Sc₄AgCu₂Ga in R3̄m, (101̄0) facet, 5.4 Å film by DFT (r2SCAN) -> surface formation energy 1.47 J/m^2